When ZnNiRuO₄ [Imm2] is calculated with r2SCAN+U, the average volume per atom is 10.7 Å³/atom.
When InSn₂Te [P3̄m1] is calculated with r2SCAN+rVV10, the average volume per atom is 35.7 Å³/atom.
We ran r2SCAN on Mg₆Ti₈N₇ [P3̄1m] and found that its average volume per atom is 13.2 Å³/atom.
We ran r2SCAN on Sc₂Fe₃Si₃ [Cmcm] and found that its average volume per atom is 14.7 Å³/atom.